α-quartz SiO<sub>2</sub>(10-10) with 7.6 vicinal silanols per nm², B atom (bonded to 3 Cl, and to O of the surface) of intact adsorbed BCl3, surface coverage 0.76 nm⁻² / r2SCAN+rVV10 / d<sub>min</sub>(B–Cl): 1.82 Å / longest B-Cl bond distance: 1.85 Å / adsorbate–substrate bond distance d(B–O): 1.54 Å / vertical offset Δz from the highest non-H atom of the pre-adsorption surface: 1.4 Å